Simulation summary

SrCo<sub>2</sub>GeN (space group Cmcm, orthorhombic) was studied in GGA-PBEsol (remark: without LO-TO splitting), where its ω<sub>max</sub>(Γ) equals 876 cm⁻¹. Ir<sub>2</sub>Zn<sub>2</sub>B (space group P4/mbm, tetragonal) was studied in GGA-PBEsol (remark: without LO-TO splitting), where its ω<sub>max</sub>(Γ) equals 645 cm⁻¹. ordered Cd<sub>0.8</sub>Hg<sub>0.2</sub>S (space group Imm2, orthorhombic) was studied in Stillinger-Weber (force field) (remark: without LO-TO splitting), where its ω<sub>max</sub>(Γ) equals 378 cm⁻¹. Within MACE-MPA-0 (machine-learned potential), CoCu<sub>2</sub> (space group Fm-3m, cubic) (remark: without LO-TO splitting) is found to have an ω<sub>max</sub>(Γ) of 227 cm⁻¹. Within EAM (force field), Pd<sub>3</sub>Au<sub>3</sub>Ag (space group P6<sub>3</sub>/m, hexagonal) (remark: without LO-TO splitting) is found to have an ω<sub>max</sub>(Γ) of 175 cm⁻¹. ZrMnPt<sub>2</sub> (space group I-4m2, tetragonal) was studied in GGA-PBEsol (remark: without LO-TO splitting), where its ω<sub>max</sub>(Γ) equals 235 cm⁻¹. Within GGA-PBEsol, Hg<sub>2</sub>Zn<sub>3</sub>Se<sub>4</sub>Te (space group Imm2, orthorhombic) (remark: without LO-TO splitting) is found to have an ω<sub>max</sub>(Γ) of 212 cm⁻¹. Within SevenNet-0 (machine-learned potential), ScNi<sub>2</sub>Al<sub>2</sub> (space group P4/nmm, tetragonal) (remark: without LO-TO splitting) is found to have an ω<sub>max</sub>(Γ) of 354 cm⁻¹. CaYPd<sub>4</sub>Al<sub>2</sub> (space group P-6m2, hexagonal) was studied in GGA-PBEsol (remark: without LO-TO splitting), where its ω<sub>max</sub>(Γ) equals 295 cm⁻¹. Within GGA-PBEsol, ordered Hf<sub>0.2</sub>Zr<sub>0.8</sub>Zn (space group P4/mmm, tetragonal) (remark: without LO-TO splitting) is found to have an ω<sub>max</sub>(Γ) of 199 cm⁻¹. Zr6C3O2 (space group C2/m) was studied in GGA-PBEsol (remark: without LO-TO splitting), where its ω<sub>max</sub>(Γ) equals 628 cm⁻¹. ZrNi<sub>2</sub>In<sub>5</sub> (space group I4/mmm, tetragonal) was studied in SevenNet-l3i5 (machine-learned potential) (remark: without LO-TO splitting), where its ω<sub>max</sub>(Γ) equals 179 cm⁻¹.